the gas-phase dissociative electron attachment e⁻ + SnBr3I → SnBr3 + I⁻ was studied in PBE0-D3(BJ)//ωB97X-D3(BJ) (remark: not checked against measurements), where its thermochemical threshold energy at 0 K equals -0.64 eV.